HSE predicts that the Al(Ge)-F(O) associate in alpha-quartz germanium(IV) oxide (P3121) (charge -1, spin 1/2, about C1 symmetry, nucleus: Ge with 3 O at 1.79 Å, with the most spin) (remark: this charge is never the stable one) has a C_Q(⁷³Ge) of 15.5 MHz, a η_Q of 0.62, a N↑ − N↓ in the atom's Voronoi cell of 0.480 electrons, a spin-up minus spin-down s occupation in the atom's PAW sphere of 0.238 electrons, a PAW-sphere p spin population of the atom of 0.141 electrons and an atomic d spin population ρ_d (PAW sphere) of 0.004 electrons.